DFT results

| Crystal | System | Method | Remark | Quadrupole coupling C_Q of ⁷¹Ga [MHz] |
|---|---|---|---|---|
| amorphous InGaZnO4 of low density (5.24 g/cm³) | Ga atom (bonded to 4 O; 3.67 Å from the defect) at an O vacancy (charge +2; the missing O was bonded to 2 In, 1 Ga and 1 Zn; nearest metals Zn at 1.9 Å, Ga at 2.0 Å, In at 2.3 Å, In at 3.1 Å and In at 3.6 Å) | LAK on r2SCAN geometries | such values missed their lab check; a learned potential made the glass; includes a lasting rearrangement of the glass | 19.0 |